Formula	System	Method	Remark	F Bader charge (ground state) [e]	F Bader charge (core-hole state, incl. hole charge) [e]	Increase in the adsorbate's Bader electron population with the core hole (an overestimate of the charge transfer)
clean (-111) face of HfO2 in the monoclinic phase	F atom (bonded to Si, and to Hf of the surface; F-Si 1.80 Å, F-surface Hf 2.19 Å) of intact adsorbed SiF4, coverage = 0.76/nm2	r2SCAN on r2SCAN+rVV10 geometries	at best metastable, as a reacted form is lower	-0.82	-0.04	0.18